Calculated properties

r2SCAN+rVV10 gives the (01-15) SrLa2O4 surface [R-3m] a surface energy γ of 0.85 J/m^2.

r²SCAN predicts that the (10-17) MgPt3Al4 surface [R-3m] has a surface energy γ of 1.35 J/m^2.